DFT results

willemite-II Si₃N₄, -1.5% uniaxial strain along [001] by GFN1-xTB (tight binding) -> strain energy per atom 1.422 meV atom⁻¹, uniaxial tensile stress (negative in compression) -2.869 GPa
TaZr₂N₃ [No. 139], +1.5% uniaxial strain along [100] by PET-MAD-S 1.6 (machine-learned potential) -> strain energy per atom 2.014 meV atom⁻¹, uniaxial tensile stress (negative in compression) 3.653 GPa